Computed values

| formula | space group | system | method | remark | surface energy [J/m²] |
|---|---|---|---|---|---|
| Sr2LaSbO6(10-1) surface | P21/c | - | r2SCAN meta-GGA | - | 1.06 |
| La2ZnMnO6(11-23) surface | R-3 | - | r2SCAN meta-GGA | - | 1.40 |
| A15 Zr3Au | Pm-3n | (310) surface | r²SCAN+rVV10 | - | 2.18 |
| orthorhombic BaCl2 | Pnma | (001) surface | r2SCAN meta-GGA | - | 0.31 |
| Cr2F5 | C2/c | (100) surface | r²SCAN+rVV10 | - | 0.57 |
| TmMn6Ge6(0001) surface | P6/mmm | - | r2SCAN meta-GGA | - | 1.61 |
| monazite-type BiPO4 | P21/c | (010) surface | r2SCAN meta-GGA | - | 0.50 |
| Li3YMg4 | P4/mmm | (110) surface | r2SCAN meta-GGA | - | 0.76 |
| Sc3AsTe3(110) surface | I4132 | - | r2SCAN meta-GGA | - | 0.51 |
| In2GeTe4(101) surface | I-4 | - | r²SCAN+rVV10 | - | 0.26 |
| ZrMo2Al4(101) surface | I4/mmm | - | r2SCAN meta-GGA | - | 1.88 |
| CaBi2Ta2O9(111) surface | Cmc21 | - | r²SCAN+rVV10 | - | 1.21 |
| alpha-Bi4(P2Se6)3(11-1) surface | - | - | r²SCAN+rVV10 | - | 0.30 |
| Ti4Ni4Si7 | I4/mmm | (321) surface, no spin | r2SCAN meta-GGA | - | 2.13 |
| LaHS(10-12) surface | P63/mmc | - | r2SCAN meta-GGA | - | 0.99 |
| ErFe2Co2B(001) surface | Cmm2 | - | r2SCAN meta-GGA | - | 2.24 |
| CaCu4P2(201) surface | P42/mnm | - | r2SCAN meta-GGA | - | 1.11 |
| Ba4Ta2O9 | P321 | (10-10) surface | r2SCAN meta-GGA | - | 1.00 |
| SrGaTaO5 | C2/c | (100) surface | r2SCAN meta-GGA | - | 1.08 |
| KAlSi3O8 | P-1 | (001) surface | r2SCAN meta-GGA | - | 1.23 |
| ZnIn2SnSb4(110) surface | I-42m | - | r²SCAN+rVV10 | - | 0.60 |
| LaRh6Ge4(11-21) surface | P-6m2 | - | r2SCAN meta-GGA | - | 1.71 |
| MgZr8(110) surface | Cmcm | - | r2SCAN meta-GGA | - | 1.54 |
| ScTe5(01-1) surface | P-1 | - | r2SCAN meta-GGA | perhaps lowered by a distortion | 0.16 |